Calculated properties

| compound | space group | theory | result |
|---|---|---|---|
| SrCa2WO6 | R3 | r2SCAN meta-GGA | mean on site force constant (Sr) 145 N/m; mean on site force constant (Ca) 139 N/m; mean on site force constant (W) 601 N/m; mean on site force constant (O) 195 N/m |
| ZrVSi | P4/nmm | r2SCAN meta-GGA | mean on site force constant (Zr) 196 N/m; mean on site force constant (V) 195 N/m; mean on site force constant (Si) 194 N/m |
| AlB2-type magnesium diboride | - | r2SCAN meta-GGA | mean on site force constant (Mg) 120 N/m; mean on site force constant (B) 235 N/m |
| Cl1 Na3 O4 W1 | P4/nmm, no. 129 | r2SCAN meta-GGA | mean on site force constant (Na) 49 N/m; mean on site force constant (W) 1071 N/m; mean on site force constant (O) 269 N/m; mean on site force constant (Cl) 58 N/m |
| TaN (tantalum mononitride) | I4_1md, no. 109 | r2SCAN meta-GGA | mean on site force constant (Ta) 472 N/m; mean on site force constant (N) 257 N/m |
| Cl9 Cs3 W2 | P6_3/mmc, no. 194 | r²SCAN+U+rVV10 | mean on site force constant (Cs) 28 N/m; mean on site force constant (W) 267 N/m; mean on site force constant (Cl) 81 N/m |
| Cr1 In2 Te4 | P-3m1, no. 164 | r²SCAN+rVV10 | mean on site force constant (In) 109 N/m; mean on site force constant (Cr) 79 N/m; mean on site force constant (Te) 88 N/m |
| Cu2 S2 Si1 Te2 Zn1 | Fmm2, no. 42 | r2SCAN meta-GGA | mean on site force constant (Cu) 65 N/m; mean on site force constant (Zn) 77 N/m; mean on site force constant (Si) 210 N/m; mean on site force constant (Te) 150 N/m; mean on site force constant (S) 138 N/m |
| X2-lutetium oxyorthosilicate | C2/c, no. 15 | r2SCAN meta-GGA | mean on site force constant (Lu) 251 N/m; mean on site force constant (Si) 751 N/m; mean on site force constant (O) 274 N/m |
| La2 O8 S2 Ta3 | Pnnm, no. 58 | r2SCAN meta-GGA | mean on site force constant (La) 163 N/m; mean on site force constant (Ta) 478 N/m; mean on site force constant (O) 222 N/m; mean on site force constant (S) 133 N/m |
| B2 Ge1 Mg1 O6 | C2/c, no. 15 | r2SCAN meta-GGA | mean on site force constant (Mg) 218 N/m; mean on site force constant (Ge) 474 N/m; mean on site force constant (B) 460 N/m; mean on site force constant (O) 361 N/m |
| InAlWO6 | P-31c | r2SCAN meta-GGA | mean on site force constant (In) 215 N/m; mean on site force constant (Al) 305 N/m; mean on site force constant (W) 639 N/m; mean on site force constant (O) 256 N/m |
| Al2 Cr1 In1 S6 | C2/c, no. 15 | r2SCAN meta-GGA | mean on site force constant (In) 126 N/m; mean on site force constant (Al) 201 N/m; mean on site force constant (Cr) 170 N/m; mean on site force constant (S) 148 N/m |
| Ba2 Hf1 O1 S3 | Immm, no. 71 | r2SCAN meta-GGA | mean on site force constant (Ba) 73 N/m; mean on site force constant (Hf) 219 N/m; mean on site force constant (O) 130 N/m; mean on site force constant (S) 103 N/m |
| Ag2 Fe1 Se4 Sn1 | Pmn2_1, no. 31 | r²SCAN+rVV10 | mean on site force constant (Ag) 51 N/m; mean on site force constant (Fe) 121 N/m; mean on site force constant (Sn) 169 N/m; mean on site force constant (Se) 115 N/m |
| Ba3 Cu2 Ho2 O10 Pt1 | C2/m, no. 12 | r2SCAN meta-GGA | mean on site force constant (Ba) 106 N/m; mean on site force constant (Ho) 234 N/m; mean on site force constant (Cu) 203 N/m; mean on site force constant (Pt) 713 N/m; mean on site force constant (O) 166 N/m |
| Ag1 O6 Pt1 Te1 | C2/c, no. 15 | r2SCAN meta-GGA | mean on site force constant (Ag) 126 N/m; mean on site force constant (Pt) 698 N/m; mean on site force constant (Te) 589 N/m; mean on site force constant (O) 228 N/m |
| Ga4 O7 Sr1 | Pmn2_1, no. 31 | r2SCAN meta-GGA | mean on site force constant (Sr) 66 N/m; mean on site force constant (Ga) 390 N/m; mean on site force constant (O) 251 N/m |
| β-KSiH3 | Pnma | r2SCAN meta-GGA | mean on site force constant (K) 27 N/m; mean on site force constant (Si) 259 N/m; mean on site force constant (H) 93 N/m |
| Sm2SnS5 | Pbam | r2SCAN meta-GGA | mean on site force constant (Sm) 122 N/m; mean on site force constant (Sn) 161 N/m; mean on site force constant (S) 113 N/m |
| Ga1 K1 O12 P4 | C2/m, no. 12 | r2SCAN meta-GGA | mean on site force constant (K) 30 N/m; mean on site force constant (Ga) 293 N/m; mean on site force constant (P) 1044 N/m; mean on site force constant (O) 400 N/m |
| K3V(O2)4 (potassium tetraperoxovanadate) | I-42m, no. 121 | r2SCAN meta-GGA | mean on site force constant (K) 44 N/m; mean on site force constant (V) 616 N/m; mean on site force constant (O) 227 N/m |
| Sr3As2 (strontium arsenide) | P-3m1, no. 164 | r²SCAN+rVV10 | mean on site force constant (Sr) 67 N/m; mean on site force constant (As) 76 N/m |
| Nd2SnS5 | Pbam | r2SCAN meta-GGA | mean on site force constant (Nd) 121 N/m; mean on site force constant (Sn) 154 N/m; mean on site force constant (S) 108 N/m |